HSE06 run on HfNb₂TiO₈ (space group Cmm2) finished: D(E) averaged from about 0.4 eV below to about 0.4 eV above EF = 0.035 states/eV per atom, spin polarization P close to the Fermi level = 83.53 %, largest on-site spin moment = 0.775 μB
r²SCAN+SOC run on B2 RhIn, Hf replacing Rh (HfRh), 1 in 16 finished: D(E) averaged from about 0.4 eV below to about 0.4 eV above EF = 0.498 states/eV per atom